Computed values

| Compound | System | Theory | Remark | Result |
|---|---|---|---|---|
| amorphous InGaZnO4 of low density (5.53 g/cm³) | O atom (bonded to 1 In, 1 Ga and 1 Zn; 2.66 Å from the defect) at an O vacancy (charge +2; the missing O was bonded to 2 Ga and 1 Zn; nearest metals Ga at 1.8 Å, Zn at 2.0 Å, Ga at 2.1 Å, Ga at 3.3 Å and Ga at 3.7 Å) | r2SCAN meta-GGA | not checked against measurements; a learned potential made the glass; without the cell's charged background, about 0.2 eV higher per unit of positive charge; with the core hole its sign may differ | initial-state O 1s binding-energy shift (relative to its element's mean in the defect-free film) 0.07 eV; initial-state O 1s binding-energy shift (relative to the same atom without the defect) 0.61 eV |
| non-crystalline In-Zn oxide of metal composition In:Zn = 1:3 | O atom (neighbours Zn at 1.97 Å (which has 5 O), Zn at 1.98 Å (4 O), Zn at 2.02 Å (5 O), In at 2.21 Å (6 O)), defect-free, melt-quenched sample 1 | r2SCAN meta-GGA | not checked against measurements; a learned potential made the glass | initial-state O 1s binding-energy shift (relative to its element's mean in the defect-free film) -0.36 eV |
| amorphous In-Ga-Zn oxide (In:Ga:Zn = 2:2:1) | O atom (of a hydroxyl; neighbours In at 2.12 Å (which has 6 O), In at 2.25 Å (4 O), In at 2.43 Å (6 O); H at 0.969 Å; 0.97 Å from the defect) at interstitial H (charge -1; as a hydroxyl; nearest metals Ga at 2.7 Å, In at 2.7 Å, In at 2.8 Å, In at 2.9 Å and In at 3.1 Å) | r2SCAN meta-GGA | not checked against measurements; a learned potential made the glass; metals trap two of the electrons, and in HSE06 such forms are almost never as stable as charge +1; without the cell's charged background, about 0.2 eV higher per unit of positive charge; with the core hole its sign may differ | initial-state O 1s binding-energy shift (relative to its element's mean in the defect-free film) 0.20 eV; initial-state O 1s binding-energy shift (relative to the same atom without the defect) 0.63 eV |
| amorphous mixed oxide of indium, gallium and zinc in the atomic proportions 5:1:3 | O atom (bonded to 3 In and 1 Zn; 3.49 Å from the defect) at an O vacancy holding one H (charge -1; as H on metal; the missing O was bonded to 3 In and 1 Zn; nearest metals In at 1.9 Å, Zn at 2.3 Å, In at 2.3 Å, In at 2.5 Å and In at 3.7 Å) | r2SCAN meta-GGA | not checked against measurements; a learned potential made the glass; it may ionize in a larger cell; metals trap two of the electrons, and in HSE06 such forms are almost never as stable as charge +1; without the cell's charged background, about 0.2 eV higher per unit of positive charge; with the core hole its sign may differ | initial-state O 1s binding-energy shift (relative to its element's mean in the defect-free film) 0.07 eV; initial-state O 1s binding-energy shift (relative to the same atom without the defect) -0.13 eV |
| amorphous mixed oxide of indium, gallium and zinc in the atomic proportions 2:1:1 | O atom (bonded to 2 In and 2 Zn; 2.80 Å from the defect) at an O vacancy (charge +2; the missing O was bonded to 2 In and 1 Ga; nearest metals In at 2.2 Å, Ga at 2.7 Å, Zn at 2.7 Å, In at 2.7 Å and Zn at 3.0 Å) | r2SCAN meta-GGA | not checked against measurements; a learned potential made the glass; without the cell's charged background, about 0.2 eV higher per unit of positive charge; with the core hole its sign may differ | initial-state O 1s binding-energy shift (relative to its element's mean in the defect-free film) 0.87 eV; initial-state O 1s binding-energy shift (relative to the same atom without the defect) 0.65 eV |
| amorphous In-Ga-Zn oxide (In:Ga:Zn = 2:3:1) | O atom (bonded to 1 In and 2 Ga; 3.29 Å from the defect) at interstitial H (charge -1; as H on metal; nearest metals Zn at 1.6 Å, Ga at 1.9 Å, Zn at 2.3 Å, Ga at 2.8 Å and Ga at 3.0 Å) | r2SCAN meta-GGA | not checked against measurements; a learned potential made the glass; usually not the lowest form at this charge; without the cell's charged background, about 0.2 eV higher per unit of positive charge; with the core hole its sign may differ | initial-state O 1s binding-energy shift (relative to its element's mean in the defect-free film) -0.57 eV; initial-state O 1s binding-energy shift (relative to the same atom without the defect) -0.26 eV |
| amorphous In-Ga oxide (In:Ga = 1:5) | O atom (bonded to 2 In and 2 Ga; to 1 In and 2 Ga without the defect; 2.42 Å from the defect) at interstitial H (charge -1; as H on metal; nearest metals Ga at 1.7 Å, Ga at 1.8 Å, Ga at 2.3 Å, Ga at 2.8 Å and In at 3.3 Å) | r2SCAN meta-GGA | not checked against measurements; a learned potential made the glass; usually not the lowest form at this charge; without the cell's charged background, about 0.2 eV higher per unit of positive charge; with the core hole its sign may differ | initial-state O 1s binding-energy shift (relative to its element's mean in the defect-free film) -0.32 eV; initial-state O 1s binding-energy shift (relative to the same atom without the defect) -0.05 eV |
| amorphous In₂O₃ (a-In₂O₃) | O atom (bonded to 3 In; 2.74 Å from the defect) at interstitial H (charge -1; as H on metal; nearest metals In at 1.8 Å, In at 2.2 Å, In at 2.8 Å, In at 3.4 Å and In at 3.5 Å) | r2SCAN meta-GGA | not checked against measurements; a learned potential made the glass; usually not the lowest form at this charge; without the cell's charged background, about 0.2 eV higher per unit of positive charge; with the core hole its sign may differ | initial-state O 1s binding-energy shift (relative to its element's mean in the defect-free film) -0.71 eV; initial-state O 1s binding-energy shift (relative to the same atom without the defect) -0.10 eV |
| amorphous mixed oxide of indium, gallium and zinc in the atomic proportions 1:3:6 | O atom (bonded to 2 Ga and 1 Zn; 2.97 Å from the defect) at an O vacancy (charge 0; the missing O was bonded to 1 Ga and 3 Zn; nearest metals Zn at 2.1 Å, Zn at 2.1 Å, Zn at 2.5 Å, Ga at 2.6 Å and Ga at 3.1 Å) | r2SCAN meta-GGA | not checked against measurements; a learned potential made the glass; with the core hole its sign may differ | initial-state O 1s binding-energy shift (relative to its element's mean in the defect-free film) -0.58 eV; initial-state O 1s binding-energy shift (relative to the same atom without the defect) -0.50 eV |
| amorphous mixed oxide of indium, gallium and zinc in the atomic proportions 3:1:2 | O atom (bonded to 2 In, 1 Ga and 1 Zn; 2.34 Å from the defect) at an O vacancy holding one H (charge +1; as H on metal; the missing O was bonded to 2 In, 1 Ga and 1 Zn; nearest metals Zn at 2.0 Å, In at 2.1 Å, Ga at 2.3 Å, In at 2.5 Å and Zn at 3.2 Å) | r2SCAN meta-GGA | not checked against measurements; a learned potential made the glass; without the cell's charged background, about 0.2 eV higher per unit of positive charge; with the core hole its sign may differ | initial-state O 1s binding-energy shift (relative to its element's mean in the defect-free film) 0.65 eV; initial-state O 1s binding-energy shift (relative to the same atom without the defect) 0.52 eV |
| amorphous mixed oxide of indium, gallium and zinc in the atomic proportions 10:1:1 | O atom (bonded to 3 In and 1 Zn; 3.79 Å from the defect) at interstitial H (charge +1; as a hydroxyl; nearest metals In at 2.6 Å, In at 2.7 Å, In at 2.8 Å, Ga at 3.0 Å and In at 3.2 Å) | r2SCAN meta-GGA | not checked against measurements; a learned potential made the glass; without the cell's charged background, about 0.2 eV higher per unit of positive charge; with the core hole its sign may differ | initial-state O 1s binding-energy shift (relative to its element's mean in the defect-free film) -0.04 eV; initial-state O 1s binding-energy shift (relative to the same atom without the defect) 0.01 eV |
| amorphous Ga₂O₃ (a-Ga₂O₃) | O atom (neighbours Ga at 1.90 Å (which has 4 O), Ga at 2.00 Å (4 O), Ga at 2.12 Å (4 O), Ga at 2.14 Å (5 O); 2.28 Å from the defect) at an O vacancy (charge 0; the missing O was bonded to 3 Ga; nearest metals Ga at 1.5 Å, Ga at 1.7 Å, Ga at 2.0 Å, Ga at 2.8 Å and Ga at 3.1 Å) | r2SCAN meta-GGA | not checked against measurements; a learned potential made the glass; with the core hole its sign may differ | initial-state O 1s binding-energy shift (relative to its element's mean in the defect-free film) 1.14 eV; initial-state O 1s binding-energy shift (relative to the same atom without the defect) 0.57 eV |
| amorphous In-Ga oxide (In:Ga = 3:1) | O atom (bonded to 2 In and 1 Ga; 2.40 Å from the defect) at interstitial H (charge -1; as H on metal; nearest metals In at 1.8 Å, In at 2.0 Å, Ga at 2.8 Å, In at 3.0 Å and Ga at 3.1 Å) | r2SCAN meta-GGA | not checked against measurements; a learned potential made the glass; usually not the lowest form at this charge; without the cell's charged background, about 0.2 eV higher per unit of positive charge; with the core hole its sign may differ | initial-state O 1s binding-energy shift (relative to its element's mean in the defect-free film) -0.29 eV; initial-state O 1s binding-energy shift (relative to the same atom without the defect) -0.36 eV |
| amorphous mixed oxide of indium, gallium and zinc in the atomic proportions 1:1:2 | O atom (bonded to 2 In, 1 Ga and 1 Zn; 3.17 Å from the defect) at an O vacancy holding two H (charge +2; as one H on metal and a hydroxyl; the missing O was bonded to 2 In and 2 Zn; nearest metals In at 2.0 Å, Zn at 2.5 Å, In at 2.8 Å, Zn at 3.1 Å and Zn at 3.5 Å) | r2SCAN meta-GGA | not checked against measurements; a learned potential made the glass; without the cell's charged background, about 0.2 eV higher per unit of positive charge; with the core hole its sign may differ | initial-state O 1s binding-energy shift (relative to its element's mean in the defect-free film) 0.48 eV; initial-state O 1s binding-energy shift (relative to the same atom without the defect) -0.05 eV |
| non-crystalline Ga-Zn oxide of metal composition Ga:Zn = 5:1 | O atom (bonded to 3 Ga; 3.90 Å from the defect) at an O vacancy holding two H (charge +2; as one H on metal and a hydroxyl; the missing O was bonded to 3 Ga; nearest metals Ga at 1.8 Å, Ga at 1.9 Å, Ga at 2.2 Å, Ga at 3.4 Å and Ga at 3.7 Å) | r2SCAN meta-GGA | not checked against measurements; a learned potential made the glass; without the cell's charged background, about 0.2 eV higher per unit of positive charge; with the core hole its sign may differ | initial-state O 1s binding-energy shift (relative to its element's mean in the defect-free film) 0.26 eV; initial-state O 1s binding-energy shift (relative to the same atom without the defect) 0.05 eV |
| amorphous In-Ga oxide (In:Ga = 1:1) | O atom (bonded to 4 In; 3.66 Å from the defect) at an O vacancy holding two H (charge +2; as one H on metal and a hydroxyl; the missing O was bonded to 2 In and 1 Ga; nearest metals Ga at 1.9 Å, In at 2.3 Å, In at 2.3 Å, Ga at 3.6 Å and In at 3.7 Å) | r2SCAN meta-GGA | not checked against measurements; a learned potential made the glass; without the cell's charged background, about 0.2 eV higher per unit of positive charge; with the core hole its sign may differ | initial-state O 1s binding-energy shift (relative to its element's mean in the defect-free film) -0.30 eV; initial-state O 1s binding-energy shift (relative to the same atom without the defect) 0.09 eV |